{"compound": "γ-Si3N4", "method": "GGA-PBEsol", "remark": "doubtful: it includes the strain energy of another functional's geometry", "total energy with respect to the P63/m structure [meV/atom]": 78.93}